Relaxed structures from a DFT study of these cases:
- H2 adsorbed on amorphous MoO3 with 4.1 OH per nm² (a model of molybdenum's native oxide), carrying the product of O-H* + MoO2(acac)2 → O-MoO2(acac)* + Hacac
- the reaction MoO2(acac)* + H2 → MoHO2* + Hacac on amorphous MoO3 with 4.1 OH per nm² (a model of molybdenum's native oxide), carrying the product of O-H* + MoO2(acac)2 → O-MoO2(acac)* + Hacac
- the reaction MoO2(acac)* + H2 → MoHO(OH)(acac)* on amorphous MoO3 with 4.1 OH per nm² (a model of molybdenum's native oxide), carrying the product of O-H* + MoO2(acac)2 → O-MoO2(acac)* + Hacac
- the reaction MoO2(acac)* + H2 → (MoO2(acac)·H2)* (with its H-H bond parted) on amorphous MoO3 with 4.1 OH per nm² (a model of molybdenum's native oxide), carrying the product of O-H* + MoO2(acac)2 → O-MoO2(acac)* + Hacac

They can include metastable forms and reference structures, such as a clean host or a free molecule. Learned potentials proposed many of the starting structures, and made any amorphous part.

A slab (C5H14Mo25O79), relaxed in r2SCAN+rVV10 with the first 43 atoms held:
123
Lattice="13 0 0 -6.5 11.2583 0 0 0 30" pbc="T T F"
O -2.15 4.494 6
O -0.95 9.185 7.228
O 8.567 1.091 7.396
Mo -2.117 4.834 7.626
O -1.539 6.527 7.747
O 6.435 5.624 7.984
O 9.152 5.327 8.115
O -0.499 4.086 8.322
O 10.257 3.019 8.43
O 5.812 8.746 8.506
O 2.169 2.164 8.592
O 3.189 4.625 8.637
Mo -1.074 8.255 8.609
O 0.763 7.199 8.722
Mo 8.962 1.84 8.828
O 2.924 8.847 8.979
O 7.749 3.328 9.081
Mo 7.602 5.463 9.164
O -2.623 8.65 9.317
O 4.824 2.537 9.488
Mo 2.947 3.269 9.6
O 0.022 9.267 9.84
O 9.829 0.616 9.915
O -0.38 1.605 9.936
O 7.693 7.056 9.885
Mo 1.635 8.255 9.87
Mo -0.29 3.282 9.985
O -5.095 9.765 10.029
O 7.378 1.193 10.089
Mo 6.277 8.704 10.109
O -2.503 11.09 10.23
Mo 6.331 2.698 10.397
O 1.331 3.843 10.587
O 6.424 4.612 10.554
O -1.199 6.78 10.633
O 5.244 7.024 10.683
O 5.21 9.742 10.908
Mo -3.538 9.984 10.949
O 9.081 5.018 10.977
O -1.529 3.874 11.064
O 2.178 7.141 11.236
O 3.85 4.557 11.278
O 2.118 9.838 11.312
O 3.048 2.048 11.463
Mo 9.014 0.255 11.627
O 9.08 2.455 11.718
Mo 4.911 5.762 11.888
O -2.72 8.578 11.978
O 5.974 2.466 12.056
Mo 9.693 4.045 12.271
Mo -1.507 7.228 12.262
O -4.087 10.891 12.346
O 7.052 8.26 12.357
O 10.31 0.196 12.674
O 0.161 7.761 12.757
O 7.533 0.53 12.857
O -2.091 5.716 12.92
O 0.854 1.965 13.023
Mo 2.779 1.678 13.145
O 6.135 5.138 13.084
O 3.912 6.675 13.078
Mo 1.959 7.122 13.206
O 11.135 3.082 13.492
O 4.594 0.768 13.559
O 8.666 4.436 13.627
O 3.242 3.11 13.888
O 1.495 5.677 13.936
Mo 6.3 1.222 14.003
Mo 7.025 8.389 14.089
Mo -0.5 2.24 14.243
O -1.898 7.887 14.436
O 2.228 8.312 14.411
O 6.686 2.906 14.581
O -4.587 9.278 14.647
O 5.6 9.238 14.692
H -2.159 10.613 14.722
O 7.181 6.736 14.825
O 2.234 0.677 14.922
O 11.983 0.708 14.91
Mo 6.812 4.796 14.899
H 2.825 9.57 15.052
O 6.602 0.279 15.352
O 3.297 10.367 15.446
O 0.126 3.21 15.507
O -2.359 10.287 15.618
O 5.383 4.952 15.738
H -0.776 4.646 15.839
O -1.492 5.284 16.067
Mo -2.325 8.322 16.06
O 8.055 4.637 16.238
O 4.428 2.289 16.337
H 2.963 6.631 16.263
Mo 4.888 10.441 16.304
Mo -4.305 10.799 16.327
O 10.254 2.892 16.459
O -3.463 6.755 16.496
O -6.048 10.639 16.591
Mo 9.933 4.557 16.763
H 8.699 7.043 16.88
O -0.954 8.163 17.008
H 10.758 1.454 17.078
H 1.517 7.243 17.129
O -3.773 9.182 17.114
C 2.424 6.647 17.209
O 4.874 9.118 17.331
O 3.077 4.405 17.376
O 11.031 0.568 17.452
O 2.76 0.64 17.623
C 2.131 5.257 17.636
Mo 3.446 2.499 17.711
H 3.091 7.11 17.943
C 0.965 4.91 18.295
O 9.952 4.716 18.436
O 1.509 2.628 18.461
H 0.23 5.679 18.486
C 0.719 3.602 18.72
H -1.052 2.478 19.003
O 4.453 2.537 19.053
C -0.477 3.246 19.527
H -1.111 4.101 19.736
H -0.137 2.789 20.46
H 6.585 6.569 21.993
H 6.024 7.033 22.134

A slab (C5H14Mo25O79), relaxed in r2SCAN+rVV10 with the first 43 atoms held:
123
Lattice="13 0 0 -6.5 11.2583 0 0 0 30" pbc="T T F"
O -2.15 4.494 6
O -0.95 9.185 7.228
O 8.567 1.091 7.396
Mo -2.117 4.834 7.626
O -1.539 6.527 7.747
O 6.435 5.624 7.984
O 9.152 5.327 8.115
O -0.499 4.086 8.322
O 10.257 3.019 8.43
O 5.812 8.746 8.506
O 2.169 2.164 8.592
O 3.189 4.625 8.637
Mo -1.074 8.255 8.609
O 0.763 7.199 8.722
Mo 8.962 1.84 8.828
O 2.924 8.847 8.979
O 7.749 3.328 9.081
Mo 7.602 5.463 9.164
O -2.623 8.65 9.317
O 4.824 2.537 9.488
Mo 2.947 3.269 9.6
O 0.022 9.267 9.84
O 9.829 0.616 9.915
O -0.38 1.605 9.936
O 7.693 7.056 9.885
Mo 1.635 8.255 9.87
Mo -0.29 3.282 9.985
O -5.095 9.765 10.029
O 7.378 1.193 10.089
Mo 6.277 8.704 10.109
O -2.503 11.09 10.23
Mo 6.331 2.698 10.397
O 1.331 3.843 10.587
O 6.424 4.612 10.554
O -1.199 6.78 10.633
O 5.244 7.024 10.683
O 5.21 9.742 10.908
Mo -3.538 9.984 10.949
O 9.081 5.018 10.977
O -1.529 3.874 11.064
O 2.178 7.141 11.236
O 3.85 4.557 11.278
O 2.118 9.838 11.312
O 3.047 2.048 11.462
Mo 9.014 0.254 11.627
O 9.081 2.455 11.717
Mo 4.912 5.762 11.888
O -2.72 8.578 11.979
O 5.974 2.467 12.056
Mo 9.694 4.045 12.271
Mo -1.507 7.228 12.262
O -4.087 10.891 12.346
O 7.05 8.262 12.358
O 10.309 0.195 12.675
O 0.161 7.761 12.757
O 7.532 0.53 12.853
O -2.091 5.715 12.919
O 0.853 1.964 13.023
Mo 2.777 1.679 13.144
O 6.134 5.135 13.085
O 3.913 6.675 13.078
Mo 1.959 7.123 13.206
O 11.135 3.083 13.492
O 4.593 0.771 13.557
O 8.665 4.436 13.625
O 3.239 3.112 13.886
O 1.496 5.679 13.939
Mo 6.3 1.221 14.002
Mo 7.023 8.39 14.09
Mo -0.501 2.24 14.243
O -1.899 7.886 14.437
O 2.229 8.316 14.409
O 6.692 2.902 14.585
O -4.589 9.278 14.648
O 5.598 9.239 14.695
H -2.16 10.612 14.719
O 7.179 6.736 14.825
O 2.234 0.678 14.921
O 11.982 0.708 14.911
Mo 6.814 4.794 14.898
H 2.824 9.572 15.054
O 6.602 0.271 15.346
O 0.127 3.209 15.507
O 3.295 10.369 15.452
O -2.36 10.287 15.616
O 5.388 4.948 15.741
H -0.774 4.645 15.843
O -1.489 5.284 16.073
Mo -2.324 8.322 16.061
O 8.059 4.644 16.236
O 4.427 2.287 16.324
H 2.972 6.631 16.257
Mo 4.888 10.443 16.307
Mo -4.304 10.8 16.326
O 10.254 2.891 16.455
O -3.459 6.756 16.502
O -6.048 10.641 16.593
Mo 9.934 4.555 16.764
H 8.702 7.044 16.886
O -0.951 8.166 17.007
H 10.757 1.457 17.079
H 1.528 7.245 17.124
O -3.772 9.184 17.114
C 2.435 6.648 17.203
O 4.877 9.121 17.335
O 3.085 4.405 17.371
O 11.032 0.571 17.453
H 7.433 1.848 17.476
O 2.764 0.643 17.621
C 2.14 5.258 17.63
Mo 3.454 2.499 17.704
H 3.103 7.11 17.937
H 7.083 2.239 18.004
C 0.974 4.913 18.289
O 9.951 4.71 18.439
O 1.521 2.633 18.466
H 0.238 5.681 18.477
C 0.729 3.606 18.718
H -1.046 2.488 18.997
O 4.473 2.537 19.039
C -0.468 3.251 19.525
H -1.099 4.108 19.737
H -0.131 2.788 20.455

A slab (C5H12Mo25O79), relaxed in r2SCAN+rVV10 with the first 43 atoms held:
121
Lattice="13 0 0 -6.5 11.2583 0 0 0 30" pbc="T T F"
O -2.15 4.494 6
O -0.95 9.185 7.228
O 8.567 1.091 7.396
Mo -2.117 4.834 7.626
O -1.539 6.527 7.747
O 6.435 5.624 7.984
O 9.152 5.327 8.115
O -0.499 4.086 8.322
O 10.257 3.019 8.43
O 5.812 8.746 8.506
O 2.169 2.164 8.592
O 3.189 4.625 8.637
Mo -1.074 8.255 8.609
O 0.763 7.199 8.722
Mo 8.962 1.84 8.828
O 2.924 8.847 8.979
O 7.749 3.328 9.081
Mo 7.602 5.463 9.164
O -2.623 8.65 9.317
O 4.824 2.537 9.488
Mo 2.947 3.269 9.6
O 0.022 9.267 9.84
O 9.829 0.616 9.915
O -0.38 1.605 9.936
O 7.693 7.056 9.885
Mo 1.635 8.255 9.87
Mo -0.29 3.282 9.985
O -5.095 9.765 10.029
O 7.378 1.193 10.089
Mo 6.277 8.704 10.109
O -2.503 11.09 10.23
Mo 6.331 2.698 10.397
O 1.331 3.843 10.587
O 6.424 4.612 10.554
O -1.199 6.78 10.633
O 5.244 7.024 10.683
O 5.21 9.742 10.908
Mo -3.538 9.984 10.949
O 9.081 5.018 10.977
O -1.529 3.874 11.064
O 2.178 7.141 11.236
O 3.85 4.557 11.278
O 2.118 9.838 11.312
O 3.049 2.052 11.463
Mo 8.99 0.259 11.619
O 9.053 2.472 11.729
Mo 4.922 5.754 11.88
O -2.711 8.584 11.975
O 5.958 2.473 12.05
Mo 9.696 4.051 12.271
Mo -1.499 7.231 12.264
O -4.095 10.889 12.343
O 7.068 8.239 12.373
O 10.275 0.218 12.681
O 7.485 0.53 12.809
O 0.17 7.745 12.776
O -2.074 5.717 12.919
O 0.853 1.985 13.002
Mo 2.778 1.663 13.142
O 6.16 5.113 13.061
O 3.922 6.655 13.078
Mo 1.959 7.061 13.211
O 4.601 0.731 13.548
O 11.12 3.059 13.47
O 8.694 4.481 13.64
O 1.481 5.576 13.846
O 3.274 3.07 13.918
Mo 6.303 1.173 14.031
Mo 7.014 8.363 14.105
Mo -0.514 2.217 14.215
O -1.932 7.913 14.445
O 6.846 2.854 14.54
O 2.209 8.172 14.495
O -4.595 9.225 14.707
O 5.593 9.249 14.667
H -2.198 10.639 14.709
O 7.099 6.713 14.85
O 2.189 0.648 14.851
O 11.96 0.682 14.885
Mo 6.823 4.738 14.858
H 2.782 9.481 15.07
O 6.688 0.135 15.283
O 3.247 10.31 15.408
O 0.072 3.2 15.481
O -2.395 10.328 15.614
H -0.868 4.628 15.742
O 5.353 4.792 15.65
O -1.551 5.287 16.006
O 4.866 1.958 16.124
Mo -2.366 8.364 16.063
O 8.018 4.654 16.256
Mo 4.839 10.43 16.256
Mo -4.342 10.849 16.321
O 10.2 2.897 16.449
O -3.498 6.802 16.526
H 1.122 5.364 16.56
O -6.07 10.664 16.591
Mo 9.899 4.562 16.757
H 8.663 7.089 16.909
O -0.991 8.202 16.999
H 10.721 1.451 17.071
O -3.774 9.28 17.166
O 4.87 9.105 17.287
O 10.974 0.544 17.405
O 2.682 0.837 17.518
C 1.224 5.301 17.649
Mo 4.186 2.105 17.68
O 2.634 3.425 17.833
C 2.555 4.711 17.928
H 0.43 4.649 18.01
H 1.122 6.304 18.055
C 3.648 5.515 18.232
O 5.182 3.733 18.315
H 6.977 5.478 18.314
H 3.508 6.583 18.311
O 9.951 4.721 18.43
C 4.916 4.992 18.418
H 5.887 6.895 18.525
O 5.045 1.156 18.771
C 6.071 5.855 18.788
H 6.226 5.79 19.87

A slab (H6Mo25O77), relaxed in r2SCAN+rVV10 with the first 43 atoms held:
108
Lattice="13 0 0 -6.5 11.2583 0 0 0 30" pbc="T T F"
O -2.15 4.494 6
O -0.95 9.185 7.228
O 8.567 1.091 7.396
Mo -2.117 4.834 7.626
O -1.539 6.527 7.747
O 6.435 5.624 7.984
O 9.152 5.327 8.115
O -0.499 4.086 8.322
O 10.257 3.019 8.43
O 5.812 8.746 8.506
O 2.169 2.164 8.592
O 3.189 4.625 8.637
Mo -1.074 8.255 8.609
O 0.763 7.199 8.722
Mo 8.962 1.84 8.828
O 2.924 8.847 8.979
O 7.749 3.328 9.081
Mo 7.602 5.463 9.164
O -2.623 8.65 9.317
O 4.824 2.537 9.488
Mo 2.947 3.269 9.6
O 0.022 9.267 9.84
O 9.829 0.616 9.915
O -0.38 1.605 9.936
O 7.693 7.056 9.885
Mo 1.635 8.255 9.87
Mo -0.29 3.282 9.985
O -5.095 9.765 10.029
O 7.378 1.193 10.089
Mo 6.277 8.704 10.109
O -2.503 11.09 10.23
Mo 6.331 2.698 10.397
O 1.331 3.843 10.587
O 6.424 4.612 10.554
O -1.199 6.78 10.633
O 5.244 7.024 10.683
O 5.21 9.742 10.908
Mo -3.538 9.984 10.949
O 9.081 5.018 10.977
O -1.529 3.874 11.064
O 2.178 7.141 11.236
O 3.85 4.557 11.278
O 2.118 9.838 11.312
O 3.042 2.036 11.427
Mo 8.971 0.263 11.624
O 9.053 2.477 11.739
Mo 4.93 5.747 11.885
O 5.944 2.483 12.048
O -2.708 8.591 11.979
Mo 9.707 4.055 12.267
Mo -1.491 7.231 12.263
O 7.066 8.232 12.394
O -4.112 10.879 12.35
O 10.255 0.225 12.689
O 7.465 0.551 12.807
O 0.17 7.752 12.771
O -2.05 5.71 12.916
O 0.852 1.93 12.998
Mo 2.782 1.636 13.098
O 6.14 5.106 13.092
O 3.922 6.657 13.076
Mo 1.964 7.048 13.208
O 4.59 0.699 13.477
O 11.143 3.058 13.473
O 8.716 4.516 13.631
O 1.47 5.557 13.807
O 3.249 3.055 13.874
Mo 6.271 1.184 14.041
Mo 6.994 8.357 14.122
Mo -0.504 2.199 14.218
O -1.934 7.875 14.446
O 6.942 2.848 14.506
O 2.187 8.147 14.509
O 5.566 9.244 14.655
O -4.629 9.26 14.741
H -2.195 10.577 14.667
O 2.214 0.668 14.899
O 11.963 0.659 14.889
Mo 6.877 4.711 14.881
O 7.091 6.715 14.862
H 2.709 9.453 15.094
O 6.677 0.106 15.254
O 3.174 10.302 15.397
O 0.124 3.165 15.475
O -2.387 10.289 15.58
O 5.439 4.713 15.735
O 4.89 1.964 15.786
H -0.747 4.689 15.809
O -1.47 5.309 16.05
Mo -2.318 8.337 16.069
O 8.107 4.654 16.237
Mo 4.77 10.433 16.222
Mo -4.351 10.776 16.295
O 10.281 2.891 16.423
O -3.437 6.798 16.6
O -6.054 10.661 16.611
H 2.873 3.63 16.701
Mo 9.981 4.551 16.772
O -0.915 8.238 16.962
H 10.732 1.458 17.058
Mo 3.835 2.28 17.1
H 8.762 7.073 17.065
O 4.857 9.119 17.249
O -3.743 9.27 17.178
O 10.953 0.539 17.391
O 2.772 0.815 17.545
O 4.723 2.795 18.417
O 10.019 4.664 18.444

A slab (C5H14Mo25O79), relaxed in r2SCAN+rVV10 with the first 43 atoms held:
123
Lattice="13 0 0 -6.5 11.2583 0 0 0 30" pbc="T T F"
O -2.15 4.494 6
O -0.95 9.185 7.228
O 8.567 1.091 7.396
Mo -2.117 4.834 7.626
O -1.539 6.527 7.747
O 6.435 5.624 7.984
O 9.152 5.327 8.115
O -0.499 4.086 8.322
O 10.257 3.019 8.43
O 5.812 8.746 8.506
O 2.169 2.164 8.592
O 3.189 4.625 8.637
Mo -1.074 8.255 8.609
O 0.763 7.199 8.722
Mo 8.962 1.84 8.828
O 2.924 8.847 8.979
O 7.749 3.328 9.081
Mo 7.602 5.463 9.164
O -2.623 8.65 9.317
O 4.824 2.537 9.488
Mo 2.947 3.269 9.6
O 0.022 9.267 9.84
O 9.829 0.616 9.915
O -0.38 1.605 9.936
O 7.693 7.056 9.885
Mo 1.635 8.255 9.87
Mo -0.29 3.282 9.985
O -5.095 9.765 10.029
O 7.378 1.193 10.089
Mo 6.277 8.704 10.109
O -2.503 11.09 10.23
Mo 6.331 2.698 10.397
O 1.331 3.843 10.587
O 6.424 4.612 10.554
O -1.199 6.78 10.633
O 5.244 7.024 10.683
O 5.21 9.742 10.908
Mo -3.538 9.984 10.949
O 9.081 5.018 10.977
O -1.529 3.874 11.064
O 2.178 7.141 11.236
O 3.85 4.557 11.278
O 2.118 9.838 11.312
O 3.048 2.049 11.463
Mo 9.014 0.255 11.627
O 9.08 2.455 11.718
Mo 4.912 5.762 11.888
O -2.72 8.578 11.979
O 5.974 2.467 12.056
Mo 9.694 4.045 12.271
Mo -1.507 7.228 12.262
O -4.087 10.891 12.346
O 7.051 8.261 12.358
O 10.31 0.195 12.674
O 0.161 7.761 12.757
O 7.533 0.53 12.856
O -2.09 5.715 12.92
O 0.855 1.964 13.024
Mo 2.779 1.678 13.145
O 6.135 5.138 13.085
O 3.913 6.675 13.078
Mo 1.959 7.123 13.206
O 11.136 3.082 13.493
O 4.595 0.769 13.559
O 8.667 4.437 13.627
O 3.242 3.11 13.888
O 1.496 5.678 13.938
Mo 6.301 1.222 14.004
Mo 7.026 8.389 14.09
Mo -0.5 2.239 14.244
O -1.9 7.886 14.437
O 2.228 8.315 14.41
O 6.687 2.906 14.582
O -4.587 9.279 14.648
O 5.6 9.237 14.695
H -2.159 10.612 14.722
O 7.184 6.736 14.825
O 2.235 0.678 14.923
O 11.983 0.707 14.912
Mo 6.813 4.796 14.899
H 2.826 9.57 15.053
O 6.603 0.278 15.352
O 0.126 3.21 15.507
O 3.297 10.366 15.45
O -2.359 10.287 15.618
O 5.386 4.953 15.739
H -0.776 4.645 15.839
O -1.491 5.284 16.069
Mo -2.324 8.322 16.061
O 8.056 4.637 16.239
O 4.431 2.286 16.335
H 2.984 6.631 16.261
Mo 4.889 10.442 16.307
Mo -4.304 10.799 16.327
O 10.255 2.891 16.46
O -3.461 6.756 16.5
O -6.047 10.639 16.593
Mo 9.933 4.556 16.764
H 8.702 7.044 16.888
O -0.951 8.164 17.007
H 10.757 1.454 17.08
H 1.53 7.243 17.113
O -3.772 9.183 17.114
C 2.437 6.648 17.203
O 4.876 9.12 17.335
O 3.085 4.405 17.373
O 11.032 0.568 17.454
O 2.761 0.641 17.623
C 2.14 5.259 17.63
Mo 3.45 2.499 17.709
H 3.096 7.113 17.943
C 0.973 4.915 18.289
O 9.952 4.715 18.438
O 1.513 2.633 18.459
H 0.239 5.685 18.477
C 0.725 3.609 18.715
H -1.059 2.504 18.989
O 4.457 2.536 19.052
C -0.473 3.256 19.522
H -1.096 4.116 19.744
H -0.137 2.782 20.447
H 1.982 10.965 20.47
H 8.256 0.221 20.954

A slab (C5H14Mo25O79), relaxed in r2SCAN+rVV10 with the first 43 atoms held:
123
Lattice="13 0 0 -6.5 11.2583 0 0 0 30" pbc="T T F"
O -2.15 4.494 6
O -0.95 9.185 7.228
O 8.567 1.091 7.396
Mo -2.117 4.834 7.626
O -1.539 6.527 7.747
O 6.435 5.624 7.984
O 9.152 5.327 8.115
O -0.499 4.086 8.322
O 10.257 3.019 8.43
O 5.812 8.746 8.506
O 2.169 2.164 8.592
O 3.189 4.625 8.637
Mo -1.074 8.255 8.609
O 0.763 7.199 8.722
Mo 8.962 1.84 8.828
O 2.924 8.847 8.979
O 7.749 3.328 9.081
Mo 7.602 5.463 9.164
O -2.623 8.65 9.317
O 4.824 2.537 9.488
Mo 2.947 3.269 9.6
O 0.022 9.267 9.84
O 9.829 0.616 9.915
O -0.38 1.605 9.936
O 7.693 7.056 9.885
Mo 1.635 8.255 9.87
Mo -0.29 3.282 9.985
O -5.095 9.765 10.029
O 7.378 1.193 10.089
Mo 6.277 8.704 10.109
O -2.503 11.09 10.23
Mo 6.331 2.698 10.397
O 1.331 3.843 10.587
O 6.424 4.612 10.554
O -1.199 6.78 10.633
O 5.244 7.024 10.683
O 5.21 9.742 10.908
Mo -3.538 9.984 10.949
O 9.081 5.018 10.977
O -1.529 3.874 11.064
O 2.178 7.141 11.236
O 3.85 4.557 11.278
O 2.118 9.838 11.312
O 3.036 2.041 11.453
Mo 9.03 0.25 11.626
O 9.098 2.454 11.717
Mo 4.914 5.758 11.885
O -2.714 8.584 11.976
O 5.984 2.463 12.057
Mo 9.687 4.048 12.276
Mo -1.509 7.23 12.263
O -4.088 10.898 12.341
O 7.052 8.239 12.35
O 10.332 0.188 12.665
O 0.162 7.746 12.766
O 7.556 0.528 12.852
O -2.119 5.726 12.923
O 0.86 2.036 13.028
Mo 2.773 1.691 13.143
O 6.124 5.117 13.093
O 3.917 6.673 13.074
Mo 1.961 7.099 13.209
O 11.132 3.124 13.509
O 4.599 0.761 13.552
O 8.627 4.415 13.621
O 3.312 3.114 13.857
O 1.491 5.637 13.905
Mo 6.307 1.201 13.99
Mo 7.013 8.38 14.082
Mo -0.497 2.284 14.254
O -1.91 7.919 14.436
O 2.219 8.257 14.447
O 6.64 2.881 14.608
O -4.588 9.242 14.635
O 5.598 9.258 14.66
H -2.196 10.679 14.718
O 7.126 6.72 14.842
O 2.203 0.692 14.877
O 11.972 0.749 14.893
Mo 6.812 4.793 14.899
H 2.839 9.57 15.043
O 6.594 0.255 15.341
O 3.307 10.38 15.401
O 0.112 3.238 15.541
O -2.399 10.339 15.61
H -0.779 4.667 15.848
O 5.374 4.868 15.761
Mo -2.373 8.377 16.048
H 4.436 3.171 16.079
O -1.483 5.322 16.075
O 8.061 4.637 16.227
Mo 4.891 10.453 16.288
Mo -4.325 10.863 16.326
O 4.057 2.355 16.437
H 1.535 6.555 16.353
O 10.26 2.935 16.486
O -3.492 6.785 16.476
O -6.082 10.659 16.559
Mo 9.943 4.602 16.773
H 8.675 7.065 16.877
O -1.021 8.232 17.023
H 10.744 1.465 17.075
O -3.804 9.233 17.112
O 4.847 9.121 17.3
O 11.006 0.573 17.438
C 1.736 6.63 17.427
H 2.746 7.027 17.537
O 2.655 0.713 17.603
O 2.697 4.531 17.758
H 0.997 7.299 17.857
C 1.66 5.264 17.999
H 4.559 3.603 18.067
Mo 3.225 2.612 18.163
O 9.964 4.778 18.447
C 0.544 4.819 18.7
O 1.364 2.63 18.935
H -0.276 5.501 18.873
C 0.434 3.501 19.123
H -1.2 2.167 19.251
O 3.976 2.122 19.571
C -0.762 2.981 19.835
H -1.507 3.753 20.001
H -0.443 2.544 20.784

A slab (C5H14Mo25O79), relaxed in r2SCAN+rVV10 with the first 43 atoms held:
123
Lattice="13 0 0 -6.5 11.2583 0 0 0 30" pbc="T T F"
O -2.15 4.494 6
O -0.95 9.185 7.228
O 8.567 1.091 7.396
Mo -2.117 4.834 7.626
O -1.539 6.527 7.747
O 6.435 5.624 7.984
O 9.152 5.327 8.115
O -0.499 4.086 8.322
O 10.257 3.019 8.43
O 5.812 8.746 8.506
O 2.169 2.164 8.592
O 3.189 4.625 8.637
Mo -1.074 8.255 8.609
O 0.763 7.199 8.722
Mo 8.962 1.84 8.828
O 2.924 8.847 8.979
O 7.749 3.328 9.081
Mo 7.602 5.463 9.164
O -2.623 8.65 9.317
O 4.824 2.537 9.488
Mo 2.947 3.269 9.6
O 0.022 9.267 9.84
O 9.829 0.616 9.915
O -0.38 1.605 9.936
O 7.693 7.056 9.885
Mo 1.635 8.255 9.87
Mo -0.29 3.282 9.985
O -5.095 9.765 10.029
O 7.378 1.193 10.089
Mo 6.277 8.704 10.109
O -2.503 11.09 10.23
Mo 6.331 2.698 10.397
O 1.331 3.843 10.587
O 6.424 4.612 10.554
O -1.199 6.78 10.633
O 5.244 7.024 10.683
O 5.21 9.742 10.908
Mo -3.538 9.984 10.949
O 9.081 5.018 10.977
O -1.529 3.874 11.064
O 2.178 7.141 11.236
O 3.85 4.557 11.278
O 2.118 9.838 11.312
O 3.048 2.048 11.463
Mo 9.015 0.255 11.627
O 9.082 2.455 11.718
Mo 4.912 5.762 11.888
O -2.72 8.578 11.978
O 5.974 2.466 12.056
Mo 9.694 4.046 12.272
Mo -1.507 7.228 12.262
O -4.087 10.891 12.347
O 7.053 8.257 12.355
O 10.312 0.195 12.673
O 0.162 7.759 12.757
O 7.534 0.53 12.857
O -2.092 5.715 12.919
O 0.855 1.967 13.023
Mo 2.778 1.677 13.145
O 6.134 5.136 13.085
O 3.913 6.675 13.077
Mo 1.959 7.118 13.206
O 11.136 3.084 13.492
O 4.595 0.766 13.559
O 8.667 4.435 13.628
O 3.245 3.108 13.888
O 1.495 5.671 13.931
Mo 6.3 1.22 14.003
Mo 7.023 8.389 14.087
Mo -0.5 2.241 14.243
O -1.897 7.889 14.435
O 2.226 8.305 14.416
O 6.68 2.906 14.583
O -4.587 9.274 14.647
O 5.598 9.243 14.685
H -2.16 10.615 14.725
O 7.171 6.737 14.828
O 2.232 0.676 14.921
O 11.98 0.71 14.91
Mo 6.803 4.795 14.901
H 2.821 9.568 15.049
O 6.602 0.279 15.352
O 3.292 10.368 15.438
O 0.125 3.211 15.508
O -2.361 10.288 15.621
O 5.375 4.951 15.74
H -0.779 4.645 15.836
O -1.496 5.284 16.061
Mo -2.33 8.322 16.058
O 8.048 4.638 16.239
O 4.418 2.294 16.345
H 2.943 6.633 16.275
Mo 4.884 10.441 16.298
Mo -4.309 10.798 16.327
O 10.248 2.892 16.455
O -3.469 6.754 16.485
O -6.053 10.638 16.589
Mo 9.928 4.558 16.757
H 8.689 7.039 16.862
O -0.962 8.159 17.01
H 10.751 1.452 17.076
H 1.493 7.238 17.139
O -3.778 9.181 17.113
C 2.403 6.646 17.221
O 4.869 9.116 17.322
O 11.025 0.565 17.448
O 3.063 4.406 17.388
O 2.753 0.64 17.624
C 2.114 5.254 17.647
Mo 3.436 2.5 17.719
H 3.067 7.111 17.956
C 0.947 4.903 18.301
O 9.952 4.72 18.431
O 1.497 2.624 18.466
H 0.208 5.669 18.489
C 0.705 3.595 18.725
H -1.064 2.466 19.004
O 4.441 2.535 19.062
C -0.492 3.234 19.531
H -1.128 4.088 19.74
H -0.152 2.776 20.463
H 8.195 0.356 22.287
H 7.933 0.716 22.879
